First-principles data

Calculations on rhombohedral PdCoO<sub>2</sub> (01-12)/cubic TiNiSn (110) with r2SCAN+rVV10 yield a smallest cross-interface atomic separation of 1.89 angstrom and an interfacial dipole shift of 0.797 eV.

With r2SCAN+rVV10, we obtain for tetragonal Ta<sub>5</sub>Ge<sub>3</sub> (101)/orthorhombic Ag<sub>2</sub>O<sub>3</sub> (010) a smallest cross-interface atomic separation of 1.81 angstrom and an interfacial dipole shift of -2.20 eV.

Calculations on AlB2-type YSi<sub>2</sub> (10-10)/cubic Ba<sub>2</sub>MgWO<sub>6</sub> (100) with r2SCAN+rVV10 yield a smallest cross-interface atomic separation of 1.79 angstrom and an interfacial dipole shift of 0.722 eV.

With r2SCAN+rVV10, we obtain for cubic VN (100)/cubic CaS (100) a smallest cross-interface atomic separation of 2.83 angstrom and an interfacial dipole shift of 0.827 eV.

Calculations on fcc Al (111)/trigonal CaCd<sub>2</sub>As<sub>2</sub> (0001) with r2SCAN+rVV10 yield a smallest cross-interface atomic separation of 2.58 angstrom and an interfacial dipole shift of 0.0383 eV.

Calculations on monoclinic TaAs<sub>2</sub> (20-1)/orthorhombic BaMgF<sub>4</sub> (010) with r2SCAN+rVV10 yield a smallest cross-interface atomic separation of 2.96 angstrom and an interfacial dipole shift of 0.171 eV.

With r2SCAN+rVV10, we obtain for Pm-3m ZrIr3(100) on Pbam PbZrO3(100) a smallest cross-interface atomic separation of 2.13 angstrom and an interfacial dipole shift of 1.09 eV.

With r2SCAN+rVV10, we obtain for P63/mmc Sm(0001) on Pnma YF3(010) a smallest cross-interface atomic separation of 2.32 angstrom and an interfacial dipole shift of 0.491 eV.

Calculations on orthorhombic FeAl<sub>3</sub>Si<sub>2</sub> (001)/tetragonal CdZnTe<sub>2</sub> (112) [zincblende (110)], fit 4 with r2SCAN+rVV10 yield a smallest cross-interface atomic separation of 2.37 angstrom and an interfacial dipole shift of 0.286 eV.

With r2SCAN+rVV10, we obtain for fcc Pd (100)/rock-salt NaI (100) a smallest cross-interface atomic separation of 2.66 angstrom and an interfacial dipole shift of 1.81 eV.

Calculations on P63/mmc Ta2AlC(0001) on P63/mmc MoS2(0001) with r2SCAN+rVV10 yield a smallest cross-interface atomic separation of 2.48 angstrom and an interfacial dipole shift of 0.0833 eV.

Calculations on P6/mmm ZrB2(11-20) on P2/c Lu2WO6(100) with r2SCAN+rVV10 yield a smallest cross-interface atomic separation of 1.51 angstrom and an interfacial dipole shift of 0.301 eV.

Calculations on hexagonal NbSi<sub>2</sub> (0001)/hexagonal WS<sub>2</sub> (0001) with r2SCAN+rVV10 yield a smallest cross-interface atomic separation of 2.70 angstrom and an interfacial dipole shift of -0.311 eV.

With r2SCAN+rVV10, we obtain for cubic MgAg (100)/monoclinic Ag<sub>2</sub>SiS<sub>3</sub> (001) a smallest cross-interface atomic separation of 2.76 angstrom and an interfacial dipole shift of -0.323 eV.

Calculations on Pm-3m MgAg(100) on R-3c Ga2O3(01-12) with r2SCAN+rVV10 yield a smallest cross-interface atomic separation of 1.91 angstrom and an interfacial dipole shift of -0.154 eV.

With r2SCAN+rVV10, we obtain for fcc Cu (111)/tetragonal Ag<sub>4</sub>SiO<sub>4</sub> (101) a smallest cross-interface atomic separation of 1.96 angstrom and an interfacial dipole shift of -0.145 eV.